{"formula": "hexagonal PdO2", "sg": "P6_3mc", "xc": "r²SCAN", "bulk modulus [GPa]": 63}
{"formula": "triclinic Pb6BiCuTi16O40", "sg": "P1", "xc": "r²SCANh", "calculated bandgap energy [eV]": 2.71}
{"formula": "orthorhombic B3ON2F", "sg": "Pnma", "xc": "r²SCAN+rVV10", "atomic volume [Å^3/atom]": 9.4}
{"formula": "PtZn3", "sg": "I4/mmm", "xc": "r²SCAN", "atomic volume [Å^3/atom]": 13.9}
{"formula": "rhombohedral Nb6Ni16Ge3As4", "sg": "R-3m", "xc": "r²SCAN", "G [GPa]": 69, "Young's modulus [GPa]": 187}
{"formula": "GdCd5AlSn5Sb3As9", "sg": "P1", "xc": "HSEsol", "ρ_calc [g/cm3]": 5.81, "formation energy with respect to competing phases [meV per atom]": 90}
{"formula": "trigonal Ti5Mo2Zn2C6", "sg": "P-3m1", "case": "(0001)-oriented surface", "xc": "the study of adsorption in HSE06+D4 (starting from r²SCAN's structures)", "H* adsorption energy ΔE_ads (hybrid DFT, HSE06+D4) [eV]": -0.43}
{"formula": "monoclinic CaAlTaO5", "sg": "P2_1/c", "xc": "r²SCAN", "magnetization M [μB/atom]": 0.00}
{"formula": "orthorhombic Sc5Ir2Ga5", "sg": "Immm", "xc": "r²SCAN", "magnetization M [μB/atom]": 0.00}
{"formula": "orthorhombic SiC", "sg": "Pbam", "xc": "HISS", "band gap calculated with HISS [eV]": 3.83, "calculated HISS minimum direct gap minus fundamental gap [eV]": 0.46, "experimental value": "SiC (2H, P63mc): band gap = 3.33 eV (indirect, exciton gap)"}
{"formula": "monoclinic HfGe2", "sg": "C2/m", "xc": "r²SCAN", "formation energy [eV/atom]": -0.35}
{"formula": "LaNi2Ir3", "sg": "P6/mmm", "case": "(11-22) surface, no spin", "xc": "r²SCAN", "γ_surf [J/m^2]": 2.32}
{"formula": "cubic Sr2CrGeO6", "sg": "Fm-3m", "xc": "r²SCAN", "maximum local moment m_max [Bohr magnetons]": 1.79, "volume magnetization μ_0M [T]": 0.21, "magnitude of the spin polarization at the Fermi level [%]": 100, "energy gain of the FM state over the most stable alternative spin configuration [meV per magnetic atom]": 19}
{"formula": "orthorhombic Sr3AsN", "sg": "Pnma", "case": "(121)-oriented surface", "xc": "r²SCAN", "γ_surf [J/m^2]": 0.72}
{"formula": "rhombohedral CsIr(SO4)2", "sg": "R-3", "xc": "HSE06", "calculated bandgap energy [eV]": 4.36}
{"formula": "cubic ZrOS", "case": "N on the O site (N_O)", "xc": "the study of a defect in HSE06 (with r²SCAN's lattice and size correction)", "donor level below the CBM (HSE06) [eV]": 2.56, "defect acceptor charge transition level (CTL) relative to E_V from the HSE06 hybrid functional [eV]": 1.00, "deepest defect level from the nearest band edge (HSE06) [eV]": 1.00}